* BaMn2Ru4O11 [P63mc]: HSE06 hybrid DFT computed smallest valence-to-conduction band separation at the same k-point 0.46 eV
* ilmenite-type MnZnO₃: HSE06 hybrid DFT computed smallest valence-to-conduction band separation at the same k-point 3.51 eV, ρ 5.73 g/cm^3, decomposition energy ΔEd (compound minus competing phases) 18 meV/atom